First-principles data

crystal, symmetry, experimental value, method, bulk modulus K [GPa]
orthorhombic Mo2Ru3Ag3, Amm2, -, MACE-MPA-0 (machine-learned potential), 153
Al4SbAs3, P3m1, -, PET-OMat-S (machine-learned potential), 60
rock salt NbC, Fm-3m, bulk modulus 300 GPa (ultrasonic), PBEsol, 322
Ta3VSe10, P-4, -, PET-MAD-S 1.6 (machine-learned potential), 28
chalcopyrite ZnSnAs2, I-42d, -, WC, 66
tetragonal CoPtCu2, P4mm, -, EAM (force field), 150
Ru4GeSi3, R3, -, PBEsol, 222
orthorhombic TaNbP2, Pmm2, -, MACE-MPA-0 (machine-learned potential), 190
monoclinic WAlB3, Cm, -, SevenNet-0 (machine-learned potential), 221
BaSrBi4O12, P2/m, -, MACE-MPA-0+D3(BJ) (machine-learned potential), 64
trigonal YScInN3, P3m1, -, PBE, 169
tetragonal CdZnTe2, P-4m2, -, PBE, 39
orthorhombic CoNiCu2, Cmmm, -, MACE-MPA-0 (machine-learned potential), 158
cubic Mn6IrCoN2, Fm-3m, -, SevenNet-l3i5 (machine-learned potential), 119
monoclinic VCrSi2, P2_1, -, vdW-DF, 166
zinc blende AlP, F-43m, bulk modulus 95 GPa, PET-OMat-S+D3(BJ) (machine-learned potential), 88